Simulation summary

## CuP2Si (I-42d, No. 122), on the lattice of CuGeP2
r2SCAN results
lowest optical phonon at the zone centre (negative if imaginary): 113.7 cm⁻¹

## hafnium tungsten silicide HfWSi (Pnma, No. 62)
PET-OMat-S (machine-learned potential) results
formation energy: -0.61 eV per atom

## KH2I (Pmmn)
HISS results
calculated band gap: 5.64 eV

## EuAgSF (P4/nmm)
BEEF-vdW results
density of states within about 0.2 eV of the Fermi level: 3.006 states/eV per atom
spin polarisation near the Fermi level: 98.59 %
largest spin moment on one atom: 6.619 μB

## magnesium zinc cadmium oxide MgZn5CdO7 (Cm, No. 8)
r2SCAN results
calculated band gap: 1.12 eV

## La2TeS (R3m)
WC results
calculated band gap: 0.00 eV

## Ruddlesden-Popper dibarium stannate (I4/mmm, No. 139), +3% uniaxial strain along [100]
PBEsol results
energy relative to the unstrained cell: 6.539 meV/atom
uniaxial stress, positive in tension: 4.342 GPa

## palladium platinum silver sulfide PdPtAgS3 (C2/m, No. 12)
optB88-vdW results
formation energy: -0.40 eV per atom